Calculated properties

Within DFT-r2SCAN, TaIr2 [Cmmm] is found to have an electric field gradient Vzz at Ta of -2.55 ×10²¹ V/m², a tantalum electric field gradient (EFG) asymmetry parameter of 0.64, a Ta quadrupolar coupling constant CQ (absolute value) of 195 MHz and a highest-frequency Ta NQR line of 40.1 MHz. Within DFT-HSE06, the Mg_Al–Sr_La complex in rhombohedral AlLaO3 [R-3c, #167] (remark: the host may rearrange around Mg_Al–Sr_La(+2); a level of Mg_Al–Sr_La may be missing) is found to have a binding energy ((Mg_Al-Sr_La) (q = +2) formed from Mg_Al (q = +2) + Sr_La (q = 0), energy released on pairing) of 0.44 eV. monoclinic CuSbP2O8 [P21/m, #11] was studied in r2SCAN shifted to the HSE06 gap, where its ideal solar conversion efficiency of a 0.5 micron thick PV cell without phonon-assisted absorption equals 29.7 %. Within r2SCAN with spin–orbit coupling, free holes in tetragonal CuThPO [P4/nmm, #129] (remark: The undoped crystal's own electrons and holes change the coefficient by 10 μV/K or more up to 10²⁰ per cm³ at 300 K, up to 10²⁰ at 600 K and up to 10²⁰ at 900 K, and the second set's often at heavier doping and lower temperature too. Those values, of which some even have their sign reversed, hang on the overlap, and on giving electrons and holes the same relaxation time. r2SCAN can close a real gap) is found to have a thermoelectric power at 600 K and a carrier density of 1e+18 cm⁻³ of -1 μV/K. Within DFT-r2SCAN, tetragonal zirconium palladium gallium antimonide Zr2Pd2GaSb [I-42d, #122] is found to have a polaron effective mass mp* (holes) of 1.0 m_e. Within DFT-r2SCAN, rhombohedral Ta5W2 intermetallic [R-3m, #166] is found to have a real part ε1 of the complex permittivity for 633 nm light of 0.54. Within DFT-r2SCAN, the v_Ga (q = 0) defect in cubic Co2VGa intermetallic [Fm-3m, #225] (Ga-rich) (remark: ends as Co on Ga's site beside a vacancy of Co) is found to have a total magnetic moment change ΔM of 2.9 μ_B. The Al_Hf defect in cubic W2HfO8 (under the most favorable growth conditions for the defect) was studied in r2SCAN with HSE06 band edges (remark: further charges may be stable), where its defect formation energy at mid-gap equals 1.05 eV. Within r2SCAN+U, trigonal nickel gold gallium oxide NiAu2GaO4 [P-3m1, #164] is found to have a nickel electric field gradient (EFG) asymmetry parameter of 0.35, an electric field gradient Vzz at Au of -17.9 ×10²¹ V/m² and a gold electric field gradient (EFG) asymmetry parameter of 0.07. Within r2SCAN with spin–orbit coupling, electrons in Sr2CuZn2P3 [P63/mmc] (remark: The undoped crystal's own electrons and holes change the coefficient by 10 μV/K or more up to 10¹⁹ per cm³ at 600 K and up to 10²⁰ at 900 K, and the second set's often at heavier doping and lower temperature too. Those values, of which some even have their sign reversed, hang on the gap, and on giving electrons and holes the same relaxation time. r2SCAN usually makes a gap too narrow. HSE06 gives these bands a gap of 0.81 eV) is found to have a thermoelectric power at 900 K and a carrier density of 1e+18 cm⁻³ of 11 μV/K. triclinic lithium iridium oxide Li2IrO3 [P-1, #2] was studied in DFT-r2SCAN, where its net magnetization equals 0.00 μB per atom. orthorhombic lanthanum iridium silicide La2IrSi3 [Fmmm, #69] was studied in DFT-r2SCAN, where its electric field gradient Vzz at Ir equals 46.7 ×10²¹ V/m², its iridium electric field gradient (EFG) asymmetry parameter equals 0.07, its Ir quadrupolar coupling constant CQ (absolute value) equals 922 MHz and its highest-frequency Ir NQR line equals 462 MHz. La2MnNi4Ge3 [P-4m2] was studied in r2SCAN with spin–orbit coupling, where its manganese orbital moment m_orb for S ∥ c equals 0.011 μ_B and its manganese orbital moment m_orb for S ∥ a equals 0.012 μ_B. tetragonal chromium aluminum boride Cr2AlB2 [P4/mbm, #127] was studied in r2SCAN with spin–orbit coupling, where its magnetocrystalline anisotropy constant equals 0.23 MJ/m³ and its magnetic anisotropy energy (MAE) equals 0.033 meV per magnetic atom. Within r2SCAN with spin–orbit coupling, monoclinic InSbTe3 [P21/m, #11] (remark: The undoped crystal's own electrons and holes change the coefficient by 10 μV/K or more up to 10²⁰ per cm³ at 300 K, up to 10²¹ at 600 K and up to 10²¹ at 900 K, and the second set's often at heavier doping and lower temperature too. Those values, of which some even have their sign reversed, hang on the overlap, and on giving electrons and holes the same relaxation time. r2SCAN can close a real gap) is found to have a zero-doping Seebeck coefficient at 600 K in the third most conductive principal direction of 0 μV/K. triclinic gallium chromium sulfide Ga2CrS4 [P-1, #2] was studied in DFT-r2SCAN, where its Néel temperature equals 46 K, its magnetic transition temperature from mean-field theory (MFT) equals 87 K, its Weiss temperature θW equals -87 K, its bandwidth of the spin-wave dispersion equals 15 meV, its highest magnon speed equals 7.1 km/s and its minimum magnon velocity v_min equals 0.48 km/s. tetragonal MgNb2Ir2 intermetallic [P4/mbm, #127] was studied in DFT-r2SCAN, where its electric field gradient Vzz at Ir equals -3.25 ×10²¹ V/m², its iridium electric field gradient (EFG) asymmetry parameter equals 0.48, its Ir quadrupolar coupling constant CQ (absolute value) equals 64.2 MHz and its highest-frequency Ir NQR line equals 33.3 MHz. Within r2SCAN+U, triclinic francium copper manganese fluoride FrCuMnF6 [P-1, #2] is found to have a spin splitting between the valence band edges of 0.16 eV and an opposite-spin conduction band edge above the CBM of 0.08 eV. monoclinic cesium mercury nickel bromide Cs2Hg2NiBr8 [C2/m, #12] was studied in r2SCAN+U+rVV10, where its effective mass of electrons equals 46.00 m_e. The Al_Ti defect in monoclinic lead zirconium titanium oxide Pb3ZrTi2O9 [Cm, #8] (under growth conditions most conducive to the defect, on the 2a site at (0.31, 0, 0.82)) was studied in r2SCAN with HSE06 band edges, where its formation energy in the 0 charge state with the Fermi level at the valence band maximum equals 1.52 eV. alpha-Al2SrO4 was studied in DFT-r2SCAN (remark: signs depend on the cell's orientation), where its NLO coefficient d22 equals 0.05 pm/V. The V_P defect in skutterudite IrP3 was studied in DFT-HSE06, where its (0/−1) charge transition level above the VBM equals 0.00 eV, its (0/−1) charge transition level below the CBM equals 0.72 eV, its (−1/−2) charge transition level above the VBM equals 0.35 eV, its (−1/−2) charge transition level below the CBM equals 0.38 eV, its (−2/−3) charge transition level above the VBM equals 0.58 eV and its (−2/−3) charge transition level below the CBM equals 0.14 eV. Within r2SCAN with HSE06 band edges, W on Ta's site in LuTaO4 [I41/a] is found to have a zero-phonon line for hole capture in charge state 0 of 4.09 eV, a dFC (hole capture, initial charge state 0) of 0.99 eV, a mean phonon energy ħω for hole capture at q = 0 of 81 meV, a classical activation energy for non-radiative capture of a hole by the defect with charge 0 of 2.42 eV, an emission peak energy for radiative hole capture in charge state 0 of 3.10 eV and an emission linewidth at 300 K for hole capture by the 0 charge state of 0.70 eV. Within DFT-r2SCAN, monoclinic lithium strontium gold sulfide LiSrAuS2 [P2/c, #13] is found to have an electric field gradient Vzz at Au of -57.0 ×10²¹ V/m², a gold electric field gradient (EFG) asymmetry parameter of 0.04, an Au quadrupolar coupling constant CQ (absolute value) of 755 MHz and a highest-frequency Au NQR line of 377 MHz. LaAuSb2 [I4/mmm] was studied in r2SCAN+rVV10, where its electric field gradient Vzz at Au equals -3.80 ×10²¹ V/m² and its gold electric field gradient (EFG) asymmetry parameter equals 0.00. monoclinic chromium zirconium selenide Cr2ZrSe4 [C2/m, #12] was studied in r2SCAN with spin–orbit coupling, where its μ_orb of Zr (spins ∥ [1 0 −0.38]) equals -0.021 μ_B and its μ_orb of Zr (spins ∥ b) equals -0.014 μ_B. Within r2SCAN+U+rVV10 shifted to the HSE06 gap, triclinic rubidium cobalt chloride Rb6Co3Cl14 [P1, #1] is found to have a long-wavelength limit of the optical refractive index n∞ of 1.75, an electronic dielectric constant of 3.05, a real refractive index (589 nm) of 1.89, a birefringence in the long-wavelength limit of 0.048, an optical anisotropy Δn (589 nm) of 0.099 and a direct absorption onset at α = 1 μm⁻¹ of 1.59 eV. Within r2SCAN+rVV10 with HSE06 band edges, CsO (010) (Immm)/PbSe (111) (Fm-3m) (remark: this method missed its lab check) is found to have a VBO (CsO − PbSe) of 0.09 eV and a CBO (CsO − PbSe) of 3.16 eV. V5Si3 deposited on AlGaAs2 (110) was studied in r2SCAN with HSE06 band edges (remark: this method failed its lab check), where its electron barrier height equals 0.88 eV and its hole barrier height equals 0.86 eV. Within r2SCAN shifted to the HSE06 gap, monoclinic americium tantalum fluoride AmTaF7 [P21/m, #11] is found to have an ideal solar conversion efficiency of a 0.5 micron thick PV cell without phonon-assisted absorption of 15.6 %. The 193Ir Mössbauer spectrum of TaNiIr [C2/m] was studied in DFT-r2SCAN, where its quadrupole splitting (QS) at the Ir site equals 0.86 mm/s, its electric field gradient Vzz at Ir equals 5.25 ×10²¹ V/m² and its iridium electric field gradient (EFG) asymmetry parameter equals 0.64. Within r2SCAN with spin–orbit coupling, tetragonal Co12Ge4C [P4/mmm, #123] is found to have a magnetocrystalline anisotropy constant of -0.53 MJ/m³ and a magnetic anisotropy energy (MAE) of -0.053 meV per magnetic atom.